Simulation summary

r²SCAN gives tetragonal Sc2NiZn (P4/mmm) an enthalpy of formation of -0.41 eV atom⁻¹. r2SCAN+rVV10 predicts that cubic Y5AgSe8 (F-43m) has an enthalpy of formation of -1.91 eV atom⁻¹.